Computed values

O6Pb2TiZr (#99) by PET-OMat-S (machine-learned potential) => mean atomic volume 14.3 Å^3/atom
Ge2IrNi3Si2 (#6) by DFT-PBE => mean atomic volume 13.7 Å^3/atom
stannite Cu2MnSnS4 (I-42m), +3% biaxial strain in the (110) plane by DFT-PBEsol => mean atomic volume 20.3 Å^3/atom
N2TiW (#166), at 3 GPa by MACE-MPA-0 (machine-learned potential) => mean atomic volume 9.8 Å^3/atom
Ga4InP4As (R3m) by PET-MAD-S 1.6 (machine-learned potential) => mean atomic volume 21.8 Å^3/atom
BiFeO6Sc2 (#8), -1% biaxial strain in the (001) plane by DFT-PBEsol => mean atomic volume 16.8 Å^3/atom
Al7As4Sb3 (#160), +1% biaxial strain in the (0001) plane by PET-OMAD-S (machine-learned potential) => mean atomic volume 25.8 Å^3/atom
BrCl2Cs3 (#187) by DFT-PBE => mean atomic volume 46.1 Å^3/atom